compound & symmetry & system & functional & remark & result \\
\hline
γ-tellurium dioxide & P2$_{1}$2$_{1}$2$_{1}$ & (100) facet, t$_{film}$ = 10.7 Å & r2SCAN & - & surface energy 0.6 J/m² \\
monoclinic ordered Cs$_{0.4}$Li$_{0.6}$Br & C2/m & (010) facet, t$_{film}$ = 8.7 Å & HISS+SOC & - & ionization energy 7.2 eV \\
FrRbMnF5 & Pmmm & Co substituting for Mn, 1 in 4 & r2SCAN+rVV10 & - & net spin moment of the cell 0.000 μB; largest spin moment on one atom 3.408 μB \\
SrAg3Ga & I4mm & (100) surface, 4.7 Å film & HISS & - & density of states within about 0.2 eV of the Fermi level 0.434 states/eV per atom \\
tetragonal ordered Zr$_{0.75}$Ti$_{0.25}$N & I4/mmm & (100) facet, t$_{film}$ = 4.5 Å & optB88-vdW & doubtful: it includes the strain energy of another functional's geometry & surface energy 1.7 J/m² \\
Ba2In2O5 & Pmm2 & neutral H interstitial, 36-atom cell, from the pure elements & r2SCAN & - & formation energy -0.3 eV \\
tetragonal Sc$_{3}$Ir$_{2}$Zn & P4/mmm & (101) facet, t$_{film}$ = 12.1 Å & HSE06 & - & density of states within about 0.2 eV of the Fermi level 0.418 states/eV per atom \\
tetragonal LaY$_{2}$Pd$_{9}$ & P4/mmm & neutral native palladium interstitial, 24-site supercell & PBEsol & - & density of states within about 0.4 eV of the Fermi level 0.426 states/eV per atom \\
monoclinic Rb$_{4}$CaCdSn$_{2}$ & C2/m & - & r2SCAN & - & energy of mixing from Rb2CdSn and Rb2CaSn in the Cmcm structure -23.23 meV/atom \\
hexagonal PdAu$_{3}$Cu$_{2}$In$_{3}$ & P$\bar{6}$2m & (10$\bar{1}$0) facet, t$_{film}$ = 19.8 Å & r2SCAN+SOC & doubtful & density of states within about 0.2 eV of the Fermi level 0.320 states/eV per atom \\
tetragonal zirconium silicon sulfide & P4/nmm & zinc substitutional on silicon, 1-in-8 replacement & PBEsol & - & calculated gap between filled and empty levels 0.000 eV \\
tetragonal HfV$_{2}$WO$_{10}$ & P4 & titanium substitutional on vanadium, 1-in-4 replacement & HSE06 & - & calculated widest gap near the Fermi level 1.998 eV; calculated gap between filled and empty levels 0.182 eV; net spin moment of the cell 1 μB; largest spin moment on one atom 0.338 μB \\
Ta2WCo9 & P-3m1 & - & EAM (force field) & - & lowest optical phonon at the zone centre (negative if imaginary) 64.55 cm⁻¹ \\
hexagonal SrTa$_{4}$O$_{11}$ & P6$_{3}$22 & copper substitutional on tantalum (site 1 of 2), 1-in-8 replacement & HSE06 & - & calculated widest gap near the Fermi level 3.505 eV; calculated gap between filled and empty levels 1.419 eV \\
orthorhombic NdCoGe$_{2}$ & Cmcm & - & PBEsol+SOC & - & density of states within about 0.2 eV of the Fermi level 1.894 states/eV per atom; largest spin moment on one atom 2.951 μB; largest orbital moment on one atom, in size 2.211 μB \\
V9Cu & Cmmm & (010) surface, 5.9 Å film & HSE03 & doubtful: it includes the strain energy of another functional's geometry & surface energy 2.6 J/m² \\
orthorhombic Sc$_{2}$IrCoGa$_{4}$ & Amm2 & (010) facet, t$_{film}$ = 4.1 Å & HSE06 & - & density of states within about 0.2 eV of the Fermi level 0.631 states/eV per atom \\
rhombohedral Ba$_{2}$PbB$_{6}$O$_{12}$ & R$\bar{3}$ & lanthanum substitutional on barium, 1-in-4 replacement & HISS & - & calculated widest gap near the Fermi level 4.787 eV; calculated gap between filled and empty levels 0.000 eV; net spin moment of the cell 1 μB; largest spin moment on one atom 0.191 μB \\
triclinic ordered GaP$_{0.5}$Sb$_{0.5}$ & P1 & aluminum substitutional on gallium (site 4 of 6), 1-in-12 replacement & DD-RSH-CAM & - & calculated widest gap near the Fermi level 0.768 eV; calculated gap between filled and empty levels 0.768 eV \\
monoclinic ScCr$_{2}$Te$_{4}$ & C2/m & - & HSE06 & - & largest spin moment on one atom 3.590 μB \\
trigonal Mg$_{3}$Au & P31m & silver substitutional on gold, 1-in-18 replacement & optB88-vdW & doubtful: it includes the strain energy of another functional's geometry & substitution energy 1.1 eV \\
monoclinic ordered Ge$_{2}$Sn$_{1.5}$Si$_{1.5}$C$_{3}$ & Cm & - & PET-MAD-S 1.6 (machine-learned potential) & - & shear modulus (Hill average) 78.67 GPa; Young's modulus (Hill average) 196.1 GPa; highest zone-centre vibration of the computed cell 844.1 cm⁻¹; energy of mixing from Ge2Si3C3 and Ge2Sn3C3 in the Pm structure 35.49 meV/atom; Poisson's ratio (Hill average) 0.246; longitudinal speed of sound in a polycrystal 6.515 km/s \\
monoclinic SrPbZr$_{3}$O$_{8}$ & Cm & - & HSE06 & - & shear modulus (Hill average) 43.05 GPa; Young's modulus (Hill average) 112.9 GPa; energy of mixing from Sr2Zr3O8 and Pb2Zr3O8 in the C2/m structure 1.725 meV/atom; Poisson's ratio (Hill average) 0.312; longitudinal speed of sound in a polycrystal 5.254 km/s; transverse speed of sound in a polycrystal 2.748 km/s \\
Sr2OPo & P4/nmm & - & rev-vdW-DF2 & - & hole mass (harmonic mean over directions) 0.559 m_e \\